Computed values

orthorhombic MgZnHg₂SeTe₃ [Pmm2] by HSEsol (remark: doubtful: it includes the strain energy of another functional's geometry) => ΔE_mix vs. Pmm2 MgZn₃SeTe₃ and Pmm2 MgHg₃SeTe₃ 5.973 meV atom⁻¹